DFT results

A surface O atom (bonded to Si; accepting an H bond from O; 3.5 Å below the adsorbate-free surface's top heavy atom) beside reacted 1,3-dimethylimidazol-2-ylidene (turned into C5H9N2 (with H from the slab, with no bond to the surface)) on amorphous SiO2 bearing 2.1 trimethylsiloxy (OSiMe3) groups and 2.1 OH per nm² (θ = 0.69 nm⁻²) was studied in PBEsol ΔSCF on r2SCAN+rVV10 geometries (remark: its lab check passed, but had no case like this; one small patch, and a learned potential made the glass; the surface is metastable, as it has a lower form; other products may be lower), where its O 1s BE (vs. E_vac of the adsorbate-free surface, one-point calibration to experiment) equals 534.85 eV and its ΔBE(O 1s) vs. the substrate peak equals -2.69 eV. A Zr atom (bonded to 3 N and 2 C, and to 2 O of the surface) of intact adsorbed ZrCp(NMe2)3 on surface-hydroxylated m-ZrO2(-111) (4.5 OH_br/nm²) (θ = 0.75 nm⁻²) was studied in r2SCAN ΔSCF on r2SCAN+rVV10 geometries (remark: not checked against measurements; partly dissociated, with a bond stretched by over 18%; a bond of the surface opens; less sure for a transition metal in a compound), where its zirconium 3d5/2 core-level binding-energy shift relative to gas-phase CpZr(NMe2)3 Zr bonded to 3 N and 5 C equals 0.23 eV, its initial-state part of the Zr 3d5/2 shift (relative to Zr bonded to 3 N and 5 C in gaseous ZrCp(NMe2)3) equals 1.31 eV and its final-state (screening) part of the Zr 3d5/2 shift (relative to Zr bonded to 3 N and 5 C in gaseous ZrCp(NMe2)3) equals -1.08 eV. Within r2SCAN ΔSCF, a complex of a Li dopant on an Al site and a H interstitial defect in AlN (charge -1, atom: Li with 1 H at 1.76 Å, 4 N at 1.92 to 2.36 Å and 3 Al at 2.56 to 2.57 Å, part of the defect) (remark: such values missed their lab check, which had only other elements) is found to have a Li 1s binding energy minus that of lithium substituting for aluminum in charge state -2 of 0.92 eV, an initial-state Li 1s binding-energy shift with respect to the Li_Al defect with charge -2 of 1.11 eV and a final-state contribution to the Li 1s core-level shift relative to Li on the Al site in charge state -2 of -0.19 eV. Within HSE06//r2SCAN+rVV10, the reaction HCl(g) → HCl(surface, split or whole) on initially clean Si(100)-p(2×2) with buckled dimers after adsorption of 5.1 HCl molecules per nm² (1.18 nm^2 surface supercell) (remark: r2SCAN+rVV10 missed its lab check on metals; a rebuilt layer, which a real surface needn't reach) is found to have a mean reaction energy between 3.4 nm⁻² and this coverage of -0.73 eV.